Calculated properties

Within DFT (PBE), K2FeAlO4 (space group No. 7) is found to have a mean atomic volume of 15.9 Å^3/atom.